compound	space group	system	functional	maximum directional lattice thermal conductivity κ_lat at T = 300 K (BTE with HSE06 force constants) [W/m-K]	mean phonon thermal conductivity κph at 300 K for isotopically pure material (Boltzmann transport, HSE06) [W/m-K]	relative weight of the four-phonon channel in the scattering of phonons that carry heat, from HSE06-based Boltzmann transport at 300 K [%]	phonon MFP at 50% of cumulative κL at 300 K from the HSE06 Boltzmann transport equation [nm]	HSE06 lattice thermal conductivity in the a direction at 300 K from the phonon BTE [W/m-K]	BTE-calculated LTC along the b axis at 300 K using HSE06 [W/m-K]
SrMg5O6	C2/m, No. 12	temperature: 300	HSE	4.15	3.41	14.8	12.6	3.46	2.59